Calculated properties

[r²SCAN] SrCoMnN₂ (P1): largest atomic moment = 2.57 μB, magnetisation = 0.29 T, size of the spin polarisation at Fermi level = 40 %